With HSE06 on r2SCAN geometries, we obtain for substitutional S on the C site at the C core of a Lomer dislocation in SiC (silicon carbide) [F-43m, cubic] (Burgers vector 1/2⟨110⟩, line along ⟨110⟩, glide plane (001), core structure: 5/7 ring, one defect per 12.3 Å of line) (remark: the same calculation in r2SCAN missed its lab check in Si; the crystal between the cell's cores is strongly sheared) a binding energy to the dislocation (positive if they attract, charge +2) of 1.06 eV.